r2SCAN run on YHfRe4 (P63mc), (10-10) surface finished: surface energy = 2.56 J/m2
r2SCAN run on Ti2AsH (Cmcm), (150) surface finished: surface energy = 1.56 J/m2
r2SCAN+rVV10 run on (11-21) trigonal bismuth diselenide surface (P-3m1) finished: surface energy = 0.21 J/m2
r2SCAN run on (112) tetragonal Mg8Ni7RuRh8In8 surface (I-4m2), nonmagnetic calculation finished: surface energy = 1.50 J/m2
PBEsol run on (331) cubic YPd6Sn surface (Fm-3m) finished: surface energy = 1.67 J/m2
r2SCAN run on (011) monoclinic CaCu5V2O12 surface (C2) finished: surface energy = 0.85 J/m2
r2SCAN run on (210) monoclinic Mg4In34CrSnN40 surface (Pm), nonmagnetic calculation finished: surface energy = 1.46 J/m2
r2SCAN run on (10-10) trigonal PaAlC2 surface (P3m1) (remark: may be polar) finished: surface energy = 1.32 J/m2
r2SCAN run on (101) tetragonal Ti3Ge surface (I-4) finished: surface energy = 1.89 J/m2
r2SCAN run on (211) tetragonal Ga32As8P23N surface (I-42m) finished: surface energy = 1.00 J/m2
r2SCAN run on (-111) triclinic Zr7Sn15TaMoO48 surface (P1) finished: surface energy = 1.21 J/m2
r2SCAN+rVV10 run on (20-3) monoclinic bismuth disulfide surface (C2/m) (remark: may be polar) finished: surface energy = 0.56 J/m2
r2SCAN+rVV10 run on (110) tetragonal PdPtSe2 surface (P4_2/m) finished: surface energy = 1.07 J/m2
r2SCAN run on (211) L12 Pt3Pb surface finished: surface energy = 1.20 J/m2
RPBE run on (01-18) rhombohedral In3Te2 surface (R-3m) (remark: perhaps lowered by a distortion) finished: surface energy = 0.10 J/m2
r2SCAN run on (102) orthorhombic PbCdO3·H2O surface (Amm2) finished: surface energy = 0.73 J/m2
r2SCAN+rVV10 run on (100) orthorhombic InGaS2 surface (Cmc2_1) finished: surface energy = 0.89 J/m2
r2SCAN+rVV10 run on (011) orthorhombic AcSBr surface (Pnma) finished: surface energy = 0.63 J/m2
r2SCAN+rVV10 run on (310) orthorhombic Cs2AuH2 surface (Cmce) finished: surface energy = 0.19 J/m2
r2SCAN run on La5Si3 (I4/mcm), (101) surface finished: surface energy = 0.90 J/m2
r2SCAN run on (211) antiperovskite Ca3BiN surface (Pm-3m) finished: surface energy = 1.02 J/m2
r2SCAN run on CsBa3Mg7Al9N16 (P1), (100) surface (remark: may be polar) finished: surface energy = 1.39 J/m2
r2SCAN run on (101) orthorhombic Hg2CdZnS4 surface (P222_1) finished: surface energy = 0.36 J/m2
r2SCAN+rVV10 run on (331) cubic Si4CS6 surface (F-43m) (remark: may be polar) finished: surface energy = 0.73 J/m2
r2SCAN run on (11-21) hexagonal Zr4W3Mo3Si2 surface (P-6m2) finished: surface energy = 2.57 J/m2
r2SCAN run on (110) farringtonite trimagnesium phosphate surface (P2_1/c) finished: surface energy = 0.76 J/m2
r2SCAN run on LiY2CuSe4 (P21/c), (110) surface finished: surface energy = 0.53 J/m2
r2SCAN run on monoclinic CuGaAlO2(PO4) (Cc), (010) surface finished: surface energy = 0.62 J/m2
r2SCAN run on (110) cubic ScTiPd2 surface (Fm-3m) finished: surface energy = 1.25 J/m2
r2SCAN run on (100) cubic lithium tungsten oxide surface (Fd-3m) finished: surface energy = 0.48 J/m2
r2SCAN+rVV10 run on (001) tetragonal CsRbSc2O4 surface (P4/nmm) finished: surface energy = 0.21 J/m2
r2SCAN run on (121) monoclinic SrCa3Ti4O12 surface (Pm) finished: surface energy = 1.22 J/m2